Calculated properties

Within transition-state theory on HSE06-D3(BJ)//r2SCAN+rVV10, the reaction SiF4(g) → SiF3* + F* (dissociative adsorption) at the two atoms of one dimer (bare Si and bare Si) on H-terminated Si(001)-2×1 (except at the reaction site) (2.36 nm² cell) (remark: r2SCAN+rVV10 missed its lab check on barriers) is found to have a log10 of the pseudo-first-order rate constant (s⁻¹) for reaction of a free site with the gas at 1 Torr and 400 °C of 1.5, a log10 of the pseudo-first-order rate constant (s⁻¹) for reaction of a free site with the gas at 1 Torr and 600 °C of 1.7, a log10 of the pseudo-first-order rate constant (s⁻¹) for reaction of a free site with the gas at 1 Torr and 800 °C of 1.9, a log10 of the pseudo-first-order rate constant (s⁻¹) for reaction of a free site with the gas at 1 Torr and 1000 °C of 2.1, a log10 of the rate constant (s⁻¹) for reaction from the adsorbed state at 400 °C of 9.5 and a log10 of the rate constant (s⁻¹) for reaction from the adsorbed state at 600 °C of 10.1.